{"compound": "densified SiO2 glass", "system": "reaction Si-O + HF → Si-F + H-O of one molecule with one Si-O bond, a single 1.64 Å bond, picked for its low product energy, between the attacked Si (bound to 4 O) and the leaving O (bound to 2 Si, bond angle 123°)", "method": "r²SCAN+rVV10", "remark": "not checked against measurements; the glass is a bond-switching model", "energy of the unreacted molecule adjacent to the bond vs. the isolated molecule and guest-free glass [eV]": 0.01}
{"compound": "Br-covered Au(100) at a coverage of 3.0 Br atoms/nm², starting from the clean surface", "system": "reaction Br(g) → Br(surface), 1.34 nm² surface cell", "method": "rev-vdW-DF2//r²SCAN+rVV10", "remark": "r2SCAN+rVV10 missed its lab check", "mean reaction energy between zero coverage and this coverage [eV]": -2.52}
{"compound": "AB-type thermal ALD of Ru on Ru(0001) (A = Ru(Et)(Cp)(CO)2, B = N2O)", "system": "doses: 10 Pa for 2 s then 100 Pa for 10 s, with 5 s purges", "method": "a mean-field microkinetic model on RPBE//rev-vdW-DF2 (worse than guessing on published processes)", "remark": "this model missed its lab check; the model has no sink for the precursor's carbon, so any that stays limits growth", "minimum temperature of the ALD window, scanned from 50 to 400 °C [°C]": 375}
{"compound": "ferroelectric o-phase (Pca21) Hf0.5Zr0.5O2 (001) layer between two grounded Mo (111) contacts", "system": "8 cation planes thick, ordered alloy, bcc Mo strained to fit the film, abrupt single-domain model, polarization counted from cubic fluorite, planes counted from the interface that the polarization points away from", "method": "r²SCAN+rVV10", "remark": "not checked against measurements; the electrode is strained by up to 6.3%; an electrode reconstructed", "avg. cation Bader charge, cation plane no. 1 [e]": 2.55, "avg. cation Bader charge, cation plane no. 2 [e]": 2.67, "avg. cation Bader charge, cation plane no. 3 [e]": 2.67, "avg. cation Bader charge, cation plane no. 4 [e]": 2.67, "avg. cation Bader charge, cation plane no. 5 [e]": 2.67, "avg. cation Bader charge, cation plane no. 6 [e]": 2.67}
{"compound": "adsorbed NF3 on a bare monoclinic HfO2 (-111) surface", "system": "molecular adsorption, coverage 0.76 nm⁻²", "method": "RPBE-D3//r²SCAN+rVV10", "remark": "not checked against measurements; at best metastable, as a reacted form is lower in r2SCAN+rVV10", "adsorption energy (negative if bound) [eV]": -0.20}
{"compound": "(21-30) 180° domain wall decorated with a nitrogen vacancy in wurtzite AlN", "system": "IDB* structure, kink-kink separation 2.5 cells, kink-mediated wall motion using the existing kinks, defect charge state q = +3, areal density 1/(123 Å²) on the wall", "method": "PBEsol on r²SCAN+rVV10 geometries", "remark": "not checked against measurements; uncorrected for its images' field, which can attract the wall", "Ea for the wall step through the defect, easier direction [eV]": 0.228, "energy barrier for the domain wall to step through the defect in the harder direction [eV]": 0.229, "overall energy barrier for the domain wall to pass the defect, easier direction [eV]": 1.896, "Ea for domain-wall motion past the defect (overall, hard direction) [eV]": 2.225}
{"compound": "unimolecular decomposition of NH2F(g) to NHF(g) and H(g)", "method": "B2GP-PLYP-D3(BJ)//ωB97X-D3(BJ)", "remark": "not checked against measurements", "BDE at 0 K [eV]": 3.73}
{"compound": "Si44O66 model of amorphous SiOₓ with x = 1.5", "system": "one H2O molecule, single-cell bottleneck in a ring containing 7 silicon and 5 oxygen atoms, center-to-nearest-atom distance 2.29 Å in the pristine glass, closest approach 1.67 Å between H and O", "method": "r²SCAN on r²SCAN+rVV10 geometries", "remark": "not checked against measurements; the glass is a bond-switching model", "ETS − E_gas for permeation (TS: highest point of the easiest path through the glass, gas: free-gas reference state) [eV]": 0.42, "activation energy for diffusion, from the most stable site to the top of the easiest path through the glass [eV]": 0.90}
{"compound": "a-InGaZnO4 (cooling rate 3 K/ps)", "system": "O atom (bonded to 1 In and 2 Ga; 3.04 Å from the defect) at an O vacancy (charge 0; the missing O was bonded to 3 In and 1 Zn; nearest metals In at 1.4 Å, In at 2.0 Å, In at 2.7 Å, Zn at 2.7 Å and Ga at 3.1 Å)", "method": "r²SCAN", "remark": "such values missed their lab check; a learned potential made the glass; it may ionize in a larger cell", "nuclear quadrupole coupling constant C_Q of ¹⁷O [MHz]": 5.73, "electric field gradient asymmetry parameter": 0.75}
{"compound": "F⁻ attack on the germanium model cluster Ge(OH)3-GeH3 with Ge–Ge bond rupture in aqueous solution", "system": "associative pathway, 3 additional explicit waters, etchant concentration 1 mol/L", "method": "LC-ωPBE-D3(BJ)/SMD//B3LYP-D4", "remark": "this method missed its lab check; the change with temperature is unreliable; ωB97M-V's barriers for Ge and SiGe are far above those from measured etch rates", "base-10 logarithm of the per-bond Eyring rate in s⁻¹ at 80 °C and an etchant concentration of 1 mol L⁻¹": -10.6}
{"compound": "the hcp Ru(0001) / 7 atomic planes of N-terminated WC-type TaN(0001) / hcp Ru(0001) junction", "system": "listed from the bottom up, matched at 16:13:16 surface cells, strained by up to 1.4%, each crystal's close-packed rows turned from the last one's by 14° then 14°", "method": "LAK + Landauer transport", "remark": "the same calculation in r2SCAN missed its lab check on sharp joins of pure metals; an idealized interface", "resistance–area product (RA) [fΩ m²]": 10.6, "⟨R⟩, average electron reflection probability [%]": 94.7, "specific Landauer conductance (per unit area) [×10¹⁵ S/m²]": 0.08939}
{"compound": "H-terminated Ge(100)-(2×1) (one H per dimer atom)", "system": "etch step (*Ge)2(*GeH)GeF + HCl(g) → (*Ge)(*GeH)GeClF + *GeH (HCl breaking the Ge-Ge back bond), 1.28 nm² surface cell", "method": "RPBE//r²SCAN+rVV10", "remark": "not checked against measurements", "adsorption energy ΔE_ads of the unreacted species (more negative = more strongly bound) [eV]": 0.03, "energy of the product state with respect to the non-interacting reactants [eV]": 0.36}
{"compound": "CCHCHC adsorbed on Rh(111) precovered with 3.0 I per nm²", "system": "1.01 nm² cell", "method": "rev-vdW-DF2", "net adsorbate charge (Bader partitioning of the electron density) [e]": -0.64, "adsorption-induced work function change [eV]": -0.24, "harmonic ν_max of the adsorbate [cm^-1]": 3064}
{"compound": "P21/c-phase ZrO2 doped with germanium (3.12% of cations) and containing uncompensated oxygen vacancies (1.56% of oxygen sites)", "system": "zero stress, one Zr31GeO63 special quasirandom structure (SQS)", "method": "HSE06", "remark": "not checked against measurements", "average clamped static dielectric constant": 19.2, "ε∞ (mean)": 4.54, "smallest principal value of εr^S (static)": 16.5, "intermediate principal component of the static permittivity tensor (clamped)": 19.9, "highest principal static relative permittivity at constant strain": 21.2}
{"compound": "adsorbed CF2 on bare Cu(111)", "system": "molecular adsorption, coverage 1.14 nm⁻²", "method": "vdW-DF2", "closest bonding distance of adsorbate C to surface Cu [Å]": 2.06}
{"compound": "gas-phase elimination of atomic hydrogen from SiH3⁺ yielding SiH2⁺", "method": "ωB97M-V//ωB97X-D3(BJ)", "remark": "not checked against measurements", "energy change on dissociation at 0 K [eV]": 3.89}